Computed values

hexagonal Bi2RhSr6 [P-62m] by r2SCAN+rVV10 => net magnetic moment μ 0.00 Bohr magnetons per atom
monoclinic ZrNpCe2N6 [P21/c] by r2SCAN => net magnetic moment μ 0.00 Bohr magnetons per atom